Computed values

[rev-vdW-DF2] F-precovered Ru(0001) (11.8 F per nm²) with adsorbed RuOF4, 1.02 nm² surface supercell: ruthenium–fluorine bond length in the adsorbate = 1.85 angstrom, ruthenium–oxygen bond length in the adsorbate = 1.62 angstrom